Calculated properties

We ran r2SCAN-D4/SMD//B3LYP-D4 on OH⁻ attack on the H-rich nitride or polysilazane model cluster SiH(NH₂)₂-NHSiH₃ in water with rupture of the Si–N bond (explicit solvation by 3 further H2O, 1 mol dm⁻³ etchant, by an associative mechanism) (remark: this method missed its lab check) and found that its Gibbs energy of the product complex relative to the separated reactants (25 °C) is -32.6 kJ/mol.